DFT results

According to MACE-MPA-0 (machine-learned potential), the (11-20) surface of MoSiC2 (No. 186) (slab thickness = 7.7 Å) has a surface energy of 2.13 J m-2.

At the PET-MAD-S 1.6 (machine-learned potential) level, the (0001) surface of C40 niobium disilicide (slab thickness = 6.6 Å) shows a surface energy of 2.27 J m-2.

According to PET-OMat-S+D3(BJ) (machine-learned potential), the (11-20) surface of MgSiN2 (P3m1) (9.3 Å film) has a surface energy of 1.27 J m-2.

According to optB88-vdW, the (110) surface of tetragonal lanthanum carbide (slab thickness = 8.3 Å) (remark: doubtful: it includes the strain energy of another functional's geometry) has a surface energy of 0.86 J m-2.

At the CHGNet 0.3.0 (machine-learned potential) level, the (0001) surface of gray antimony (Sb) (slab thickness = 14.7 Å) shows a surface energy of 0.18 J m-2.

At the PET-OMat-S (machine-learned potential) level, the (110) surface of zircon-type calcium chromate(VI) (slab thickness = 10.4 Å) shows a surface energy of 0.41 J m-2.

According to GGA-PBE, the (11-20) surface of NbTaSi (No. 156) (slab thickness = 8.4 Å) has a surface energy of 2.08 J m-2.

Measurements on TiO2 (rutile, P42/mnm) find a mean surface energy of 2.2 J/m² (anhydrous surface). According to SevenNet-0+D3(BJ) (machine-learned potential), the (110) surface of rutile (titania) (slab thickness = 6.5 Å) has a surface energy of 0.66 J m-2.

According to PET-OMat-S (machine-learned potential), the (001) surface of NiAl5 (P2/m) (12.9 Å film) (remark: doubtful: the cells may differ in a second way, such as a distortion that only some of them made, so their differences needn't come from the stated change) has a surface energy of 0.69 J m-2.

At the r²SCAN level, the (111) surface of auricupride (AuCu3) (slab thickness = 6.4 Å) shows a surface energy of 1.32 J m-2.

At the PET-OMat-S (machine-learned potential) level, the (10-10) surface of ZrHf2CN2 (No. 164) (slab thickness = 11.3 Å) shows a surface energy of 2.54 J m-2.

At the GGA-PBEsol level, the (10-10) surface of EuIn2Bi2 (P-3m1) (4.6 Å film) shows a surface energy of 0.61 J m-2.

At the r2SCAN+rVV10 level, the (010) surface of WHfO4 (No. 65) (slab thickness = 13.9 Å) (remark: doubtful: it includes the strain energy of another functional's geometry) shows a surface energy of 1.20 J m-2.

At the PET-MAD-S 1.6 (machine-learned potential) level, the (010) surface of Al2B3P5 (No. 8) (slab thickness = 3.4 Å) shows a surface energy of 0.83 J m-2.

According to GGA-PBEsol, the (001) surface of B20 iron monosilicide (slab thickness = 13.3 Å) (remark: doubtful) has a surface energy of 2.74 J m-2.

At the LDA level, the (110) surface of AlN (F-43m) (4.7 Å film) shows a surface energy of 2.71 J m-2.